We ran BLYP on RbScGeCl6 (P312, trigonal) and found that its shear modulus (Hill average) is 5.42 GPa, its Young's modulus (Hill average) is 14.31 GPa, its elastic constant C11 is 28.39 GPa, its elastic constant C12 is 16.85 GPa and its elastic constant C13 is 7.96 GPa.
We ran PET-MAD-S 1.6 (machine-learned potential) on Fr2Na2TeSe (Imma, orthorhombic) and found that its shear modulus (Hill average) is 6.05 GPa, its Young's modulus (Hill average) is 15.97 GPa, its highest zone-centre vibration of the computed cell is 193.1 cm⁻¹, its energy of mixing from FrNaTe and FrNaSe in the P4/nmm structure is 9.471 meV/atom, its Poisson's ratio (Hill average) is 0.319 and its longitudinal speed of sound in a polycrystal is 2.116 km/s.